First-principles data

Formula; System; Functional; Remark; VBM depth below vacuum [eV]
HfSe2; sheet; PBE0@PBE; -; 6.21
VOBr; sheet, +2% biaxial strain in its plane; r2SCAN; -; 5.67
ZrSSe; 2D slab, biaxial in-plane strain ε = +1.6%; PBEsol; doubtful; 5.86
InCl3 (indium(III) chloride); 2D slab; r2SCAN; -; 8.56
GeSb2Se4; 2D slab; r2SCAN; doubtful; 4.95
Ga3P2N; 2D slab; r2SCAN; -; 5.12
VS2 (vanadium disulfide); 2D slab, with the lattice vectors of WS2; MS2; -; 6.25
HgSnBr6; sheet; r2SCAN; -; 7.43
MgCaCl4; 2D slab; PBE+D3(BJ); -; 8.49
MoSe2 (molybdenum diselenide); 2D slab, uniaxial ε = +0.5% along the shortest lattice translation; PBEsol; -; 5.37
ZrS2 (zirconium disulfide); 2D slab, uniaxial strain of +4% parallel to the shortest primitive vector, no Poisson relaxation; r2SCAN; -; 6.82
TiS2 (titanium disulfide); 2D slab, with the lattice vectors of HfS2; rSCAN; -; 6.70
PbO (lead(II) oxide); 2D slab; HSE06; -; 5.25
GaSbSeTe2; 2D slab; PBE; -; 5.04
Bi5SbSeTe8; 2D slab; PBEsol; -; 5.25
Li4OI2; 2D slab; MS2; -; 6.12
BiSbSTe2; sheet, +1.5% biaxial strain in its plane; PBE; doubtful; 5.25
Hf4ZrS10; sheet, +3% uniaxial strain in its plane, at right angles to a shortest lattice vector; LAK; -; 6.74
GeSb2Se2Te2; 2D slab; rev-vdW-DF2; -; 5.05
GaS (gallium(II) sulfide); 2D slab, biaxial in-plane strain ε = +4.8%; LDA; -; 6.07
PbSnCl4; sheet, on the lattice of PbSnBr4; PBEsol; -; 6.86
SnGeSb4Te8; 2D slab, -1.6% in-plane uniaxial strain perpendicular to the shortest lattice vector; PBE; doubtful; 5.03
CuBr (copper(I) bromide); 2D slab; vdW-DF; -; 5.45
GeBi2Te4; 2D slab; WC; -; 5.17
PbBi2Te4; 2D slab; TPSS; -; 5.50
AuAlSe2; 2D slab; RPBE; doubtful; 5.18
Sb2Se3 (antimony triselenide); 2D slab; PBE+D3(BJ); -; 5.38
HfSn2S5Se; 2D slab, biaxial in-plane strain ε = -1.5%; r2SCAN; doubtful; 6.55
MoSeTe; 2D slab; r2SCAN; doubtful; 5.74
SnBiInTe4; sheet; PBE; doubtful; 4.87
MoS2 (molybdenum disulphide); 2D slab; revPBE; -; 5.85
TlGaS2 (thallium gallium disulfide); 2D slab, with the lattice vectors of TlGaSe2; HSE06@PBE; doubtful; 6.30